compound, system, theory, remark, shortest bond length C-F [Å], longest bond length C-F [Å], bond length C-C [Å], height above the adsorbate-free surface's top heavy atom [Å]
(101) face of alpha-cristobalite SiO2 with 2.4 O-bound trimethylsilyl groups and 2.4 OH groups per square nanometre, "C atom (in a molecule with no bond to the surface; bonded to 3 F and C) of intact adsorbed CF3COOH, surface coverage 0.61 nm⁻²", r²SCAN+rVV10, "one of several forms of this termination; at best metastable, as a reacted form is lower", 1.33, 1.34, 1.55, 0.7